formula & case & functional & remark & adsorption energy for molecular (undissociated) adsorption, negative if favourable [eV] \\
\hline
methyl-terminated amorphous SiO₂ with residual OH (2.8 Si-CH₃ and 1.4 OH per nm²), a model of SiOCH & MoCl5 adsorbed on a full inhibitor layer of acetic acid (bound by AcOH + OH* → C2H3O2* + H2O; 0.7 per nm²), 1.45 nm² cell & r2SCAN+rVV10 & not checked against measurements; one patch of a glass that a learned potential made; the slab may have a lower form & -0.50 \\